Calculated properties

rev-vdW-DF2 on r²SCAN+rVV10 geometries run on lone Zn adatom on suspended monolayer graphene with a Stone-Wales defect (remark: the same calculation in r2SCAN+rVV10 missed its lab check) finished: binding energy at the most stable site, relative to the free atom (positive = bound) = 0.17 eV, energy at the penetration transition state, referenced to the free atom = 5.79 eV, energy relative to an adatom on the pristine sheet at its deepest site = -0.04 eV, transition-state energy for passing through the sheet, relative to an adatom on the pristine sheet = 5.92 eV
HSE06 on r²SCAN geometries run on amorphous In-Ga-Zn oxide (In:Ga:Zn = 5:1:3), O atom (bonded to 2 In and 2 Zn; 2.96 Å from the defect) at an O vacancy (charge 0; the missing O was bonded to 1 Ga and 2 Zn; nearest metals Ga at 1.6 Å, Zn at 1.7 Å, Zn at 1.7 Å, Zn at 3.0 Å and Zn at 3.2 Å) (remark: such values missed their lab check; a learned potential made the glass) finished: C_Q(¹⁷O) = 1.86 MHz